{"formula": "monoclinic Ca2N2S", "sg": "C2/c, no. 15", "xc": "PBEsol+D3(BJ)", "formation energy [eV/atom]": -1.36}
{"formula": "NiAuIn", "sg": "Imma", "xc": "PET-OMat-S (machine-learned potential)", "formation energy [eV/atom]": -0.15}
{"formula": "cubic Ba2ZrTiS6", "sg": "Fm-3m, no. 225", "xc": "DFT-PBEsol", "formation energy [eV/atom]": -1.80}
{"formula": "monoclinic Cu2HgSnSeS2Te", "sg": "Cm, no. 8", "xc": "DFT-HSE06", "formation energy [eV/atom]": -0.35}
{"formula": "rhombohedral Sn3Ge3Pb2", "sg": "R3m, no. 160", "xc": "DFT-HSE06", "formation energy [eV/atom]": 0.15}
{"formula": "AuAlSiSe4", "sg": "I-4", "xc": "r2SCAN+D3(BJ)+SOC", "formation energy [eV/atom]": -0.53}
{"formula": "CaY2Ru", "sg": "P4/mmm", "xc": "DFT-HSE06", "formation energy [eV/atom]": -0.30}
{"formula": "orthorhombic Ga2Al2N3As", "sg": "Cmm2, no. 35", "xc": "SCAN", "remark": "doubtful: it includes the strain energy of another functional's geometry", "formation energy [eV/atom]": -0.65}
{"formula": "cubic TiRu2", "sg": "Fd-3m, no. 227", "xc": "DFT-HSE06", "formation energy [eV/atom]": -0.17}
{"formula": "tetragonal W5MoSi2", "sg": "P-4m2, no. 115", "xc": "DFT-r2SCAN", "formation energy [eV/atom]": -0.10}
{"formula": "rhombohedral Zr3Te2Se", "sg": "R32, no. 155", "xc": "vdW-DF3-opt2", "formation energy [eV/atom]": -1.08}
{"formula": "Cu2InGaSe4", "sg": "I-42m", "xc": "DFT (LDA)", "remark": "doubtful: it includes the strain energy of another functional's geometry", "formation energy [eV/atom]": -0.38}
{"formula": "tetragonal Ti4IrRh", "sg": "P4/mmm, no. 123", "xc": "DFT-PBEsol", "formation energy [eV/atom]": -0.68}
{"formula": "tetragonal ScInN2", "sg": "P4/nmm, no. 129", "xc": "RPA@r2SCAN", "formation energy [eV/atom]": -0.97}
{"formula": "Ba4ZnBi5", "sg": "C2/m", "xc": "DFT-HSE06", "formation energy [eV/atom]": -0.82}
{"formula": "Ta2NbV3Mn6", "sg": "Cmmm", "xc": "DFT-PBEsol", "remark": "doubtful: it relaxed to a cell whose proportions differ from the given one's by over 8%", "formation energy [eV/atom]": -0.24}
{"formula": "tetragonal LiNaO", "sg": "P4/nmm, no. 129", "xc": "DFT-PBEsol", "formation energy [eV/atom]": -1.27}
{"formula": "rhombohedral BeCd4Se5", "sg": "R3m, no. 160", "xc": "PET-MAD-S 1.6 (machine-learned potential)", "formation energy [eV/atom]": -0.73}
{"formula": "chalcopyrite-type ZnGeP2", "xc": "LAK", "remark": "doubtful: it includes the strain energy of another functional's geometry", "formation energy [eV/atom]": -0.32, "experiment": "formation enthalpy -96.7 kJ/mol, or -0.251 eV/atom"}
{"formula": "cubic NdNi4Ag", "sg": "F-43m, no. 216", "xc": "OFR2", "formation energy [eV/atom]": -0.20}
{"formula": "Mo3Ag", "sg": "Cmmm", "xc": "DFT-HSE06", "remark": "doubtful: it includes the strain energy of another functional's geometry", "formation energy [eV/atom]": 0.30}
{"formula": "trigonal K2RuO2F", "sg": "P-3m1, no. 164", "xc": "r2SCAN+rVV10", "remark": "doubtful: it includes the strain energy of another functional's geometry", "formation energy [eV/atom]": -1.81}
{"formula": "Hf2AlN", "sg": "R-3m", "xc": "DFT-PBEsol", "formation energy [eV/atom]": -1.10}
{"formula": "orthorhombic PbSn3Te4", "sg": "Cmmm, no. 65", "xc": "optB88-vdW", "formation energy [eV/atom]": -0.37}
{"formula": "tetragonal TiTa2Sb", "sg": "P42/mmc, no. 131", "xc": "DFT-r2SCAN", "formation energy [eV/atom]": -0.22}
{"formula": "monoclinic YInSb2S8", "sg": "C2/m, no. 12", "xc": "DFT (LDA)", "formation energy [eV/atom]": -0.64}
{"formula": "tetragonal LuTi2Ga4", "sg": "I4/mmm, no. 139", "xc": "OFR2", "formation energy [eV/atom]": -0.55}
{"formula": "hexagonal ScHfN2", "sg": "P63/mmc, no. 194", "xc": "DFT-PBEsol", "formation energy [eV/atom]": -1.98}
{"formula": "trigonal Sc2O2Te", "sg": "P-3m1, no. 164", "xc": "DFT-HSE06", "remark": "doubtful: it includes the strain energy of another functional's geometry", "formation energy [eV/atom]": -2.90}
{"formula": "monoclinic Hf2SnS4Se2", "sg": "Cm, no. 8", "xc": "HSE06+D3(BJ)", "formation energy [eV/atom]": -1.32}
{"formula": "rhombohedral TiMoCN", "sg": "R-3m, no. 166", "xc": "N12", "remark": "doubtful: it includes the strain energy of another functional's geometry", "formation energy [eV/atom]": -0.63}
{"formula": "orthorhombic MgHg2Te3", "sg": "Cmc21, no. 36", "xc": "DFT-PBEsol", "formation energy [eV/atom]": -0.36}